Computed values

[r2SCAN] oxygen interstitial near the interface between orthorhombic Hf0.5Zr0.5O2(100) and amorphous SiO2, on the amorphous SiO2 side of interface 1 at 1.2 Å, 1 O + 1 Si neighbours in the +2 state and 1 Hf + 1 Si in the -2 state (remark: one site in one model; a metastable level in HSE06; not converged with the cell's size; the same calculation in HSE06 missed its lab check): ε(-1/-2) − E_VBM (orthorhombic Hf0.5Zr0.5O2) = 1.28 eV
[r2SCAN] additional Y atom in organosilicate glass (SiCOH) with a 25% fraction of CH2 bridging groups, defect charge +2, EF at mid-gap, mean over cells (lowest-energy site in each) (remark: not checked against measurements; the glass is a bond-switching model): E_sol vs. bulk Y = 1.19 eV, dissolution energy with respect to a free Y atom = -2.93 eV
[DD-PBE0 on HSE06 geometries] o-HfO2 (#29), Sc_{Hf}–Ta_{Hf} center, charge +1, spin 1/2, about C1 symmetry, nucleus: O with 2 Hf at 2.02 to 2.12 Å and 1 Sc at 2.14 Å, 2.67 Å from the atom with the most spin (remark: the electron may be partly the host's own; the sign means little, as η is near 1): ¹⁷O quadrupole coupling constant = -1.07 MHz
[r2SCAN] an O vacancy near the interface of GeO2 on Ge(001), 5.1 Å into the amorphous GeO2 from interface 2, total charge 0, reaction: Ge-Ge + H2O → Ge-OH + H-Ge (remark: one path at one site in one model; may include a change elsewhere in the stack; the top is that of the reactants' approach, before the bond breaks; not checked against measurements): forward barrier height = 0.60 eV, reverse barrier = 1.21 eV
[r²SCAN on r²SCAN+rVV10 geometries] bare AlN(10-10) surface, C atom (in C2H6N; bonded to 3 H and N; C-N 1.45 Å; one of 2 alike) of reacted Sn(NMe2)4 (split into C4H12N2Sn (on Al and N), C2H6N (on Al and N) and C2H6N (on Al)), surface coverage 0.59 nm⁻² (remark: other products may be lower): ground-state Bader charge of C = 0.36 e, C Bader charge (core-hole state, incl. hole charge) = -0.76 e, number of electrons gained by the adsorbate on core-hole formation from Bader analysis, which overestimates the charge transfer = 0.15, highest minus lowest initial-state C 1s core-level shift (CLS) among like atoms = 0.55 eV
[r²SCAN+rVV10] (101) surface of α-cristobalite SiO2 with 4.9 Q³ silanols per nm², reaction O-Zr(NEtMe)3* + OH → O-Zr(NEtMe)2(NMeCHMe)* + H2O (hydrogen abstraction by a radical; following O-H* + Zr(NEtMe)4 → O-Zr(NEtMe)3* + HNEtMe; the grafted Zr is bonded to one O and one OH of the surface), 1.63 nm² supercell: vacuum-referenced highest occupied level of the unreacted slab = -4.76 eV, vacuum-referenced LUMO level of the slab prior to the reaction = -1.18 eV, vacuum-aligned highest occupied eigenvalue of the slab in the final state without any gas-phase product = -2.64 eV, energy of the slab's lowest unoccupied state relative to the vacuum level after reaction and removal of any gas-phase product = -1.22 eV
[DD-PBE0 on HSE06 geometries] monoclinic Ga2O3, Os_{Ga}, charge +2, spin 3/2, on the Ga site with 6 O at a mean 2.00 Å, about Cs symmetry, nucleus: O with 2 Ga at 1.89 Å and 1 Os at 1.94 Å, 1.94 Å from the atom with the most spin: isotropic ¹⁷O HFCC = -3.58 MHz, ¹⁷O anisotropic hfi parameter (A∥ − a)/2 = -5.04 MHz, ¹⁷O quadrupole coupling constant = 6.05 MHz, site spin magnetisation (Voronoi-cell integration) = 0.144 electrons
[HSE06] N_ad on free-standing ML GaSe (remark: a charge is only barely stable): favoured charge state q for EF in the middle of the gap = 0.00 e, highest accessible stable charge state q = 1 e, most negative thermodynamically stable charge = -1 e
[r²SCAN+rVV10] NO adsorbed on GaN(0001), with NH2 on three in four of the top Ga atoms and NH3 on the rest, coverage 0.95 per nm², intact (remark: the slab has an unscreened polarization field): surface deformation energy = 0.02 eV, E_def(adsorbate) = 0.00 eV, interaction energy between the deformed adsorbate and the deformed surface = -0.24 eV, nonlocal correlation contribution to the adsorption energy (dispersion) = -0.09 eV, ΔZPE of adsorption = 0.02 eV, highest harmonic wavenumber of the adsorbate = 1868 cm^-1
[HSE06] monoclinic ZrO2 (P21/c), Nb on Zr's site next to Si on Zr's site, charge 0, spin 1/2, about C1 symmetry, nucleus: Si with 4 O at 1.64 to 1.72 Å, part of the defect, 3.8 Å from the atom with the most spin (remark: the isotropic part lacks core polarization): ²⁹Si HFC Axx (principal value of smallest magnitude) = -2.84 MHz, ²⁹Si A-tensor principal component of second-largest magnitude = -3.01 MHz, ²⁹Si A-tensor eigenvalue of greatest magnitude = -4.11 MHz
[PBEsol ΔSCF on r²SCAN+rVV10 geometries] bare (111)-oriented iridium surface, C atom (in C11H10Co2O5; bonded to O and Co; one of 3 alike) of the adsorbed product of the step CCTBA → CO* + C11H10Co2O5* (CCTBA dissociates at its Co-C bond), surface coverage 0.98 nm⁻² (remark: its lab check passed, but had no case like this; the product may have lower forms; a charge-transfer final state, so the main line may lie higher): BE(C 1s) relative to the Fermi edge with single-line experimental calibration = 286.23 eV
[r²SCAN-D4//ωB97X-D3(BJ)] gas-phase dissociation SeH(OSiMe3) → Se(OSiMe3) + H (remark: not checked against measurements): BDE at 0 K = 2.90 eV
[r2SCAN] amorphous In-Ga-Zn oxide (In:Ga:Zn = 5:1:3), In atom (bonded to 6 O; 3.36 Å from the defect) at an O vacancy (charge +2; the missing O was bonded to 1 In, 1 Ga and 1 Zn; nearest metals Ga at 1.8 Å, Zn at 2.1 Å, In at 2.4 Å, Zn at 3.3 Å and In at 3.4 Å) (remark: not checked against measurements; a learned potential made the glass; without the cell's charged background, about 0.2 eV higher per unit of positive charge; with the core hole its sign may differ): In 1s BE shift (initial state only) vs. mean In BE of the defect-free film = -0.32 eV, initial-state ΔBE(In 1s) vs. the same atom without the defect = -0.07 eV
[r²SCAN-D4/SMD//B3LYP-D4 with no outer waters] the aqueous conversion of [Mg(C2H3O2)(OH)(H2O)4] (octahedral, singlet, ligand bound by 1 carboxyl O) to [Mg(C2H3O2)(OH)(H2O)2] (trigonal bipyramidal, singlet, ligand bound by 2 carboxyl O), balanced by liquid water; ligand, in any protonation state: acetate (remark: not checked against measurements): ΔG° at 25 °C = 9.7 kJ mol⁻¹
[HSE06 on r²SCAN geometries] non-crystalline In-Ga oxide of metal composition In:Ga = 1:2, O atom (bonded to 2 In and 2 Ga; 3.06 Å from the defect) at an O vacancy (charge +2; the missing O was bonded to 2 Ga; nearest metals Ga at 2.2 Å, Ga at 2.7 Å, Ga at 2.9 Å, In at 3.4 Å and In at 3.5 Å) (remark: such values missed their lab check; a learned potential made the glass): ¹⁷O quadrupolar coupling constant C_Q = 2.90 MHz
[PW6B95-D3(BJ)//ωB97X-D3(BJ)] gas-phase oxidative addition of CH3OH to MoBr4 to form MoH(CH3O)Br4 (remark: the same calculation in ωB97M-V missed its lab check on transition metals' reaction enthalpies): enthalpy change from reactants to products at 298 K = 102.7 kJ mol⁻¹
[PBEsol] Mo(110) with no preadsorbed species, band of the rock of CH3 bonded to N (the 2nd highest in wavenumber of 4 such; one mode per cell) at the reacting site after the step SiMe3(NMe2) → SiMe3* + NMe2*, cell area 1.1 nm² (remark: not checked against measurements; the product may have lower forms): out-of-plane IR intensity per cell = 0.0 km/mol
[r2SCAN] amorphous phase of In-Ga-Zn-O with 10:1:1 cation stoichiometry, O atom (bonded to 2 In, 1 Ga and 1 Zn; 2.70 Å from the defect) at interstitial H (charge -1; as H on metal; nearest metals Ga at 1.6 Å, In at 2.9 Å, In at 3.1 Å, Zn at 3.2 Å and In at 3.3 Å) (remark: not checked against measurements; a learned potential made the glass; the structure isn't a minimum in HSE06; usually not the lowest form at this charge; without the cell's charged background, about 0.2 eV higher per unit of positive charge; with the core hole its sign may differ): O 1s BE shift (initial state only) vs. mean O BE of the defect-free film = 0.50 eV, initial-state ΔBE(O 1s) vs. the same atom without the defect = -0.48 eV
[LC-ωPBE-D3(BJ)/SMD//B3LYP-D4 with no outer waters] aqueous conversion of [Ce(C2H3O2)3(H2O)4] (distorted tricapped trigonal prismatic, doublet, ligand bound by 5 carboxyl O) to [Ce(C2H3O2)3(H2O)5] (square antiprismatic, doublet, ligand bound by 3 carboxyl O), balanced by liquid water; ligand, in any protonation state: acetate (remark: not checked against measurements): ΔG° at 25 °C = 9.4 kJ mol⁻¹
[BEEF-vdW on rev-vdW-DF2 geometries] bare Al(111), ordered monolayer of the phosphonic acid C8H19O3P (R-PO(OH)2 → RPO3H* + ½ H2, R = octyl), 4.84 molecules per nm², 1 per cell (remark: not checked against measurements; a thicker slab binds a little more weakly): average reaction energy per adsorbate (uncoated surface and gas as reference, negative = favourable) = -2.50 eV
[PBEsol] AgSbP2S6 monolayer isostructural with monolayer CuInP2S6, relaxed from a polar initial structure (remark: the same calculation in r2SCAN+rVV10 missed its lab check; another form is lower than the polar one): mobile cation height relative to the layer center, up positive = 0.283 angstrom
[ωB97M-V/SMD//B3LYP-D4] the aqueous oxidation of the Si-H bond of Si(OH)3-H by ClO⁻, 3 further explicit waters, etchant at 1 mol/L, multistep oxidation (remark: this method missed its lab check; the change with temperature is unreliable; only the oxidant's O transfer was searched, and its Cl transfer may be much faster): Gibbs energy of activation at 80 °C taken as the largest increase from the reactants or any preceding minimum = 83.8 kJ mol⁻¹, decadic logarithm of the Eyring–Polanyi rate per bond in s⁻¹ at 80 °C with etchant at 1 mol dm⁻³ = 0.5
[r2SCAN] PtAl2 (Fm-3m), Ar trapped at a vacancy of Pt, Ar next to 8 Al (remark: not checked against measurements; the lowest interstitial has a host atom off its site, which may take a high barrier to reach; in the undisturbed crystal it would dissolve less, bind to vacancies much more strongly and perhaps move faster): interstitial Ar–vacancy binding energy without zero-point correction (positive = attractive) = 2.14 eV, interstitial Ar–vacancy binding energy including zero-point energy (positive = attractive) = 2.14 eV
[r2SCAN] amorphous In-Ga-Zn oxide (In:Ga:Zn = 3:2:1), Ga atom (bonded to 4 O; to 5 O without the defect; 3.04 Å from the defect) at interstitial H (charge +1; as a hydroxyl; nearest metals Ga at 2.3 Å, Zn at 2.5 Å, Ga at 2.7 Å, In at 2.7 Å and Ga at 3.0 Å) (remark: not checked against measurements; a learned potential made the glass; without the cell's charged background, about 0.2 eV higher per unit of positive charge; with the core hole its sign may differ): Ga 1s BE shift (initial state only) vs. mean Ga BE of the defect-free film = 0.11 eV, initial-state ΔBE(Ga 1s) vs. the same atom without the defect = 0.04 eV